First-principles data

formula & symmetry & theory & mean distance d_avg of the 5 nearest atoms from the Te site [Å] \\
\hline
AgYTe2 & P2/m & PBEsol & 2.948 \\